Simulation summary

[HSE06] 4H-SiC (P6₃mc), Ga_Si–Ga_Si complex, 4H polytype, charge -1, spin 1/2, on the hexagonal site of Si and the hexagonal site of Si, about Cs symmetry, nucleus: Si with 4 C at 1.83 to 1.89 Å, 1.83 Å from the atom with the most spin (remark: the isotropic part lacks core polarization): smallest-magnitude principal value of the ²⁹Si hyperfine tensor = 19.4 MHz, ²⁹Si A-tensor principal component of second-largest magnitude = 20.0 MHz, ²⁹Si principal hyperfine coupling constant of largest magnitude = 20.1 MHz